DFT results

Calculations on the elementary step SiH3Cl* → H* + SiH2Cl* on an Si-terminated MnP-type RhSi(011) slab (lattice setting b < a < c) carrying 12.6 preadsorbed Si per nm² (surface cell area 1.58 nm²) with rev-vdW-DF2 (remark: this method missed its lab check on clean surfaces' barriers; the search may have missed a lower arrangement of the layer; it binds differently on the clean surface) yield an energy of the transition state less that on the clean surface, both relative to the gas of 0.47 eV.
Calculations on an O atom (bonded to 3 In and 1 Zn; 3.55 Å from the defect) at an O vacancy (charge +2; the missing O was bonded to 3 In and 1 Ga; nearest metals Ga at 2.3 Å, In at 2.6 Å, In at 2.6 Å, In at 2.6 Å and Zn at 2.7 Å) in amorphous In-Ga-Zn-O (In:Ga:Zn = 4:1:1) with HSE06 on r²SCAN geometries (remark: such values missed their lab check; a learned potential made the glass) yield a quadrupole coupling C_Q of ¹⁷O of -2.00 MHz.